## gas-phase reaction IrCl(CO)3 → Ir(CO)3 + Cl
optB88-vdW//PBE0-D3(BJ) results
remark: not checked against measurements
molar reaction enthalpy at 298 K: 370.8 kJ/mol

## one added water molecule (whole or as two hydroxyls) in amorphous In-Ga oxide (In:Ga = 1:5), at a site beside a void where it rests at charge 0 as two hydroxyls, with O bonded to Ga at 1.92 Å, Ga at 2.02 Å, and O bonded to In at 2.18 Å, In at 2.21 Å, Fermi level at the conduction band minimum, against water vapour
HSE06 (relaxed in HSE06) results
remark: a learned potential made the glass; not checked against measurements, and a related check on crystals missed; without dispersion; one site in one model
formation energy in charge state 0: -1.14 eV